Computed values

* InGaZnO₄ in a low-density amorphous state at 5.53 g/cm³, H atom (of a hydroxyl; nearest O at 1.019 and 1.60 Å; its O has Ga at 1.87 Å (which has 4 O), In at 2.24 Å (6 O)) at interstitial H (charge -1; as a hydroxyl; nearest metals Ga at 2.2 Å, Zn at 2.4 Å, In at 2.7 Å, Ga at 2.8 Å and Zn at 2.9 Å): LAK on r2SCAN geometries (remark: such values missed their lab check, which had only other elements; a learned potential made the glass; metals trap two of the electrons, and in HSE06 such forms are almost never as stable as charge +1; includes a lasting rearrangement of the glass) quadrupole coupling C_Q of ²H 0.153 MHz, field-gradient asymmetry η 0.17
* parallel bilayer of boron phosphide on MoS2 in AbA Ca stacking, stacking written from the bottom layer up, anion sites capitalized, lattice mismatch fully accommodated by strain: optB86b-vdW (remark: not checked against measurements) valence band maximum relative to the vacuum above -5.272 eV, conduction band minimum relative to the vacuum above -4.334 eV
* BuPO3H2 adsorbed on bare TiN(100), 0.56 intact molecules per nm²: rev-vdW-DF2 (remark: at best metastable, as a reacted form is lower in r2SCAN+rVV10) shortest bond from adsorbate O to surface Ti 2.12 Å
* wurtzite AlN co-doped with Ga (16.7% of cation sites) and Lu (16.7% of cation sites), zero pressure, one Al₃₂Ga₈Lu₈N₄₈ SQS: hybrid DFT (HSE06) (remark: the same calculation in r2SCAN+rVV10 missed its lab check) optical permittivity perpendicular to c 4.65, optical permittivity along c 4.80
* free-standing (001) slab of tetragonal (P42/nmc) ZrO₂ with 6 cation layers, indexing cell 3.6 Å × 3.6 Å × 5.2 Å, H₂O uptake of 4 per 26 Å² per side: r2SCAN+rVV10 (remark: not checked against measurements; it may have no barrier to the lower form; only metastable) effective coordination number in cation layer 1 (counted from the surface, mean of both faces) 6.6, effective coordination number in cation layer 2 (counted from the surface, mean of both faces) 6.7, effective coordination number in cation layer 3 (counted from the surface, mean of both faces) 6.7
* hydroxylated wz-ZnO(0001) with 5.6 OH per nm² in bridging positions, band of the Mo-O stretch of OH bonded to Mo and Zn (mixed with the skeletal bend at Zn bonded to four O; bend of OH bonded to three Zn; one mode per cell) at the reacting site after the step O-H* + MoO2Cl2 → O-MoO2Cl* + HCl, 1.1 nm² per periodic cell: rev-vdW-DF2 (remark: the slab has an unscreened polarization field; the product may have lower forms) mean length of the stretching bonds 2.055 Å
* a-Si₃N₄ slab terminated by NH₂ (4.3 nm⁻²) and NH (4.3 nm⁻²), reaction [C2H3O2]* + HfCpCl3 → Cl* + [C2H3O2]Hf(C5H5)Cl2 (HfCpCl3 = trichloro(cyclopentadienyl)hafnium) at a full inhibitor layer of acetic acid (bound by AcOH + NH2* → C2H3O2* + NH3; 4.3 per nm²), less one molecule per cell,, in-plane cell area 1.16 nm²: optB88-vdW//r2SCAN+rVV10 (remark: not checked against measurements; its edge-sharing tetrahedra may be unusually reactive; one patch of a glass that a learned potential made; the slab has a lower form) transition-state energy (relative to the separated reactants) 0.49 eV, activation barrier (from the adsorbed state) 1.98 eV, reaction energy (from the separated reactants to the adsorbed products) -0.91 eV, reaction energy (from the separated reactants to the separated products) 0.15 eV
* pseudomorphic Os film on Ni(100): RPBE (remark: the same calculation in r2SCAN+rVV10 missed its lab check on wetting) energy per atom to add monolayer 3 from the unstrained bulk metal 0.63 eV